RbBaAs in P63/mmc by WC → ΔHf -0.76 eV atom⁻¹
NaAgPtF6 in P312 by r2SCAN+D3(BJ)-ATM (remark: doubtful: it includes the strain energy of another functional's geometry) → ΔHf -1.84 eV atom⁻¹
La6SbAs3Se2 in C2 by DFT-PBEsol → ΔHf -1.69 eV atom⁻¹
Mo2Ge in P4/nmm by DFT-PBEsol → ΔHf -0.01 eV atom⁻¹
Cs2SeF2BrCl3 in Fmm2 by DFT-r2SCAN → ΔHf -1.66 eV atom⁻¹
CdHfO3 in Cmcm by DFT (LDA) (remark: doubtful: it includes the strain energy of another functional's geometry) → ΔHf -2.69 eV atom⁻¹
Sc3MgIn2 in P4/mmm by PET-OMat-S (machine-learned potential) → ΔHf -0.33 eV atom⁻¹
RbAgH2Br4 in I222 by MACE-MPA-0 (machine-learned potential) → ΔHf -0.81 eV atom⁻¹